First-principles data

formula, system, functional, remark, result
Mo((CH3)3CN)2(N(CH3)2)2 adsorbed on Mo(110) precovered with 4.6 CO per nm², 1.75 nm² of surface per periodic cell, RPBE//rev-vdW-DF2, the same calculation in rev-vdW-DF2 missed its lab check on clean surfaces, adsorption energy E_ads (negative = bound) -0.14 eV; change in E_ads with respect to the pristine surface (positive = less strongly bound) 0.29 eV
H2(ads) on Ru(10-15) at a preadsorbed TMM coverage of 3.0 nm⁻², "1.35 nm² cell, tmm: trimethylenemethane", optB88-vdW//rev-vdW-DF2, the same calculation in rev-vdW-DF2 missed its lab check on clean surfaces; the search may have missed a lower arrangement of the layer, adsorption energy E_ads (negative = bound) -0.28 eV
CH3NCH2 on Al-terminated Al3Ti(110) with 8.6 C atoms per nm² preadsorbed, 1.4 nm² of surface per periodic cell, RPBE//rev-vdW-DF2, the same calculation in rev-vdW-DF2 missed its lab check on clean surfaces; the surface itself rearranges; the layer rearranges into a lower form than its reference; the layer has a lower arrangement that the search missed; may include a further rebuilding of the surface, adsorption energy E_ads (negative = bound) -2.04 eV
CH3OH adsorbed on Al-terminated NiAl(100), -, RPBE//rev-vdW-DF2, the same calculation in rev-vdW-DF2 missed its lab check, "adsorption energy E_ads (negative = bound) -0.52 eV; ΔE_form with CH4, H2O and H2 gases as the energy reference 0.77 eV"
"iPrOH adsorbed on fluorinated monoclinic ZrO2(-111), with 18.0 F per nm²", molecularly adsorbed at 0.75 per nm², HSE06-D3//r2SCAN+rVV10, "not checked against measurements; the surface is metastable, as it has a lower form; a bond of the surface opens", adsorption energy (negative if bound) -1.51 eV
H2* on Si-terminated NiSi2(111) precovered with 13.0 Si*/nm², 1.15 nm² of surface per periodic cell, RPBE//rev-vdW-DF2, the same calculation in rev-vdW-DF2 missed its lab check on clean surfaces, adsorption energy E_ads (negative = bound) 0.02 eV; change in E_ads with respect to the pristine surface (positive = less strongly bound) 0.00 eV
NH2 adsorbed on α-cristobalite SiO2(101) with 4.9 NH2 per nm², molecularly adsorbed at 0.61 per nm², RPBE-D3//r2SCAN+rVV10, "not checked against measurements; the surface is metastable, as it has a lower form", adsorption energy (negative if bound) -0.40 eV
N2 on PF3/Rh(111) at a precoverage of 3.0 PF3/nm², 1.01 nm² of surface per periodic cell, r2SCAN+rVV10//rev-vdW-DF2, the same calculation in rev-vdW-DF2 missed its lab check on clean surfaces; the slab's lower magnetic state isn't used, adsorption energy E_ads (negative = bound) -0.78 eV; change in E_ads with respect to the pristine surface (positive = less strongly bound) -0.02 eV
TiI4 adsorbed on Al-terminated γ-TiAl(110) precovered with 6.6 C2H5 per nm², 1.37 nm² of surface per periodic cell, RPBE//rev-vdW-DF2, the same calculation in rev-vdW-DF2 missed its lab check on clean surfaces; the surface itself rearranges; may include the slab's own magnetism; the program warned about an electronic state; may include a further rebuilding of the surface, adsorption energy E_ads (negative = bound) 0.29 eV
CoCl2 adsorbate on the CoSi(100) slab with mixed Co–Si termination and a pre-existing Co adlayer of 20.5 atoms/nm², 1.17 nm² of surface per periodic cell, rev-vdW-DF2, this method missed its lab check on clean surfaces; it may split as it lands, adsorption energy E_ads (negative = bound) -4.44 eV; change in E_ads with respect to the pristine surface (positive = less strongly bound) -0.46 eV
Ir(Me-amd)(CO)2 adsorbed on Ir(111) precovered with 7.4 O per nm², "1.61 nm² cell, Me-amd: N,N'-dimethylacetamidinate", RPBE//rev-vdW-DF2, the same calculation in rev-vdW-DF2 missed its lab check on clean surfaces, adsorption energy E_ads (negative = bound) 0.68 eV; change in E_ads with respect to the pristine surface (positive = less strongly bound) 2.14 eV
CH3 adsorbed on Al-terminated RuAl(100) precovered with 14.9 Al per nm², 1.07 nm² cell, r2SCAN+rVV10//rev-vdW-DF2, the same calculation in rev-vdW-DF2 missed its lab check on clean surfaces; the layer is metastable, adsorption energy E_ads (negative = bound) -2.42 eV; change in E_ads with respect to the pristine surface (positive = less strongly bound) -0.30 eV
RuO4 adsorbed on Ru/Si-terminated CsCl-type RuSi(110) precovered with 4.1 N(CH3)2 per nm², 0.97 nm² of surface per periodic cell, rev-vdW-DF2, "this method missed its lab check on clean surfaces; the surface itself rearranges; the layer rearranges into a higher form than its reference, and a lower one may exist; an adsorbed state may be short-lived", adsorption energy E_ads (negative = bound) -4.06 eV; change in E_ads with respect to the pristine surface (positive = less strongly bound) 0.68 eV
SiH2(NEt2)2 adsorbed on bare Ta(110), molecularly adsorbed at 0.81 per nm², rev-vdW-DF2, "the same calculation in r2SCAN+rVV10 missed its lab check; at best metastable, as a reacted form is lower in r2SCAN+rVV10", adsorption energy (negative if bound) -2.92 eV
PH3 adsorbed at the bare (001) face of monoclinic WO3, molecularly adsorbed at 0.92 per nm², RPBE-D3//r2SCAN+rVV10, not checked against measurements, adsorption energy (negative if bound) -0.65 eV
"EtSH adsorbed on fluorinated α-Al2O3(0001), with 5.1 terminal F and 5.1 bridging F per nm²", molecularly adsorbed at 0.73 per nm², RPBE-D3//r2SCAN+rVV10, not checked against measurements, adsorption energy (negative if bound) -0.87 eV
SiH3(NiPr2) on an otherwise clean Pd(111) surface, molecularly adsorbed at 0.95 per nm², vdW-DF2, "the same calculation in r2SCAN+rVV10 missed its lab check; at best metastable, as a reacted form is lower in r2SCAN+rVV10", adsorption energy (negative if bound) -0.69 eV
"Zr(NEtMe)4 adsorbed on hydroxylated wurtzite ZnO(0001), with 5.6 bridging OH per nm²", molecularly adsorbed at 0.69 per nm², RPBE-D3//r2SCAN+rVV10, "not checked against measurements; partly dissociated, with a bond stretched by over 18%; the slab has an unscreened polarization field; a bond of the surface opens", adsorption energy (negative if bound) -2.75 eV
SiH3CH3 adsorbed on Si-terminated Mo3Si(110) precovered with 3.7 PF3 per nm², 1.35 nm² cell, optB88-vdW//rev-vdW-DF2, "the same calculation in rev-vdW-DF2 missed its lab check on clean surfaces; the layer rearranges into a higher form than its reference, and a lower one may exist", adsorption energy E_ads (negative = bound) -0.89 eV; change in E_ads with respect to the pristine surface (positive = less strongly bound) 0.41 eV
SiMe3Cl adsorbed on bare β-Si3N4(10-10), molecularly adsorbed at 0.76 per nm², HSE06-D3//r2SCAN+rVV10, "not checked against measurements; at best metastable, as a reacted form is lower in r2SCAN+rVV10", adsorption energy (negative if bound) -1.63 eV
Ni(iPr-dad)2 adsorbed on Ni/Si-terminated NiSi(111) precovered with 2.6 Si per nm², "1.54 nm² cell, iPr-dad: 1,4-diisopropyl-1,4-diazabutadiene", optB88-vdW//rev-vdW-DF2, the same calculation in rev-vdW-DF2 missed its lab check on clean surfaces, adsorption energy E_ads (negative = bound) -2.08 eV
SiHCl3 on Si-terminated NbSi2(10-12) with 6.5 Br atoms per nm² preadsorbed, 1.53 nm² of surface per periodic cell, RPBE//rev-vdW-DF2, the same calculation in rev-vdW-DF2 missed its lab check on clean surfaces; the surface itself rearranges, adsorption energy E_ads (negative = bound) 0.22 eV
SiH2I2 on Si-terminated TaSi2(10-12) with 6.5 I atoms per nm² preadsorbed, 1.53 nm² of surface per periodic cell, rev-vdW-DF2, this method missed its lab check on clean surfaces; the surface itself rearranges; an adsorbed state may be short-lived; it may split as it lands; the search may have missed a lower arrangement of the layer, adsorption energy E_ads (negative = bound) -0.49 eV
CO2 on an a-HfO2 slab with a surface density of 6.7 F per nm², molecularly adsorbed at 0.84 per nm², r2SCAN+rVV10, "not checked against measurements; one small patch, and a learned potential made the glass; the surface is metastable, as it has a lower form; a bond of the surface opens", adsorption energy (negative if bound) -0.62 eV
AlH2(dmap) adsorbed on Al/Cu-terminated η2-CuAl(001) (axes b < c < a), dmap: 1-dimethylamino-2-propoxide, RPBE//rev-vdW-DF2, the same calculation in rev-vdW-DF2 missed its lab check, "adsorption energy E_ads (negative = bound) -1.43 eV; formation energy referenced to solid Al and gas-phase CH4, H2O, NH3 and H2 3.66 eV"
CH3* on Si-terminated IrSi(011) (b < a < c) at a preadsorbed Ir coverage of 19.1 nm⁻², 1.57 nm² of surface per periodic cell, r2SCAN+rVV10//rev-vdW-DF2, the same calculation in rev-vdW-DF2 missed its lab check on clean surfaces; an adsorbed state may be short-lived, adsorption energy E_ads (negative = bound) -2.57 eV; change in E_ads with respect to the pristine surface (positive = less strongly bound) 0.15 eV
"Cl2 on Ge(100)-(2×1) where every dimer carries one OH on one atom and one H on the other, the OH always on the same side of the row", molecularly adsorbed at 0.78 per nm², HSE06-D3//r2SCAN+rVV10, "not checked against measurements; at best metastable, as a reacted form is lower in r2SCAN+rVV10", adsorption energy (negative if bound) -0.37 eV
AlMe2(OiPr) adsorbed on bare GaAs(110), "coverage 0.74 per nm², intact", r2SCAN+rVV10, "this method missed its lab check; counts from the monomer, though the vapour can be largely dimers", adsorption energy (negative if bound) -1.80 eV
adsorbed SiHCl3 on the silicon-terminated (111) surface of C54-phase TiSi2 already bearing 13.2 fluorine adatoms per square nanometer, 1.36 nm² of surface per periodic cell, optB88-vdW//rev-vdW-DF2, the same calculation in rev-vdW-DF2 missed its lab check on clean surfaces; the surface itself rearranges; the layer rearranges into a lower form than its reference; the search may have missed a lower arrangement of the layer; may include a further rebuilding of the surface; the layer is metastable, adsorption energy E_ads (negative = bound) -0.55 eV
"cyclo[CH2CH2CH2CH2CH2CH2]/tetragonal MoSi2(110), Mo/Si termination", -, r2SCAN+rVV10//rev-vdW-DF2, the same calculation in rev-vdW-DF2 missed its lab check, adsorption energy E_ads (negative = bound) -0.71 eV; formation energy relative to CH4(g) and H2(g) 3.63 eV
HCOOH on the GaN(0001) surface with 3/4 ML OH and 1/4 ML H2O on the top Ga atoms, molecularly adsorbed at 0.95 per nm², r2SCAN+rVV10, "not checked against measurements; the slab has an unscreened polarization field; the surface is metastable, as it has a lower form", adsorption energy (negative if bound) -0.83 eV
CH3CHCH2 adsorbed on Ni-terminated δ-Ni2Si(100) (axes b < a < c) precovered with 13.4 Si per nm², 1.05 nm² cell, r2SCAN+rVV10//rev-vdW-DF2, the same calculation in rev-vdW-DF2 missed its lab check on clean surfaces; the surface itself rearranges, adsorption energy E_ads (negative = bound) -2.06 eV; change in E_ads with respect to the pristine surface (positive = less strongly bound) -0.51 eV